First-principles data

[r²SCAN+rVV10] Ag(001) deposited on β-YF3-type YF3(010) (remark: this method failed a lab check: a work of adhesion's change between two substrates): work of separation = 0.38 J m-2, Wad (capped at 2γ_metal) = 0.38 J m-2, wetting angle θ = 135 °
[r²SCAN+rVV10 with HSE06 band edges] Pd(111) deposited on rock salt-type BaO(110): electron Schottky barrier = 1.46 eV